Computed values

| crystal | space group | theory | density of states within about 0.2 eV of the Fermi level [states/eV per atom] | mean Fermi velocity [10⁵ m/s] | spin polarisation near the Fermi level [%] | largest spin moment on one atom [μB] | magnetocrystalline anisotropy (positive for an easy axis) [meV/atom] | magnetocrystalline anisotropy per volume (positive for an easy axis) [MJ/m³] |
|---|---|---|---|---|---|---|---|---|
| AgCo | P3m1 | PBEsol | 0.585 | 4.700 | -48.28 | 1.703 | 0.109 | 1.277 |